Computed values

compound  system  method  remark  relaxation contribution to the Al 2p3/2 chemical shift with respect to the substrate peak [eV]
AlN(0001) with 0.75 F per top-layer Al atom  surface Al atom (bonded to F and 3 N; 1.7 Å below the adsorbate-free surface's top heavy atom; one of 2 alike) beside intact adsorbed HfCl4, adsorbed at an areal density of 1.00/nm²  r2SCAN ΔSCF on r2SCAN+rVV10 geometries  its lab check passed, but had no case like this; the slab has an unscreened polarization field; a bond of the surface opens  0.39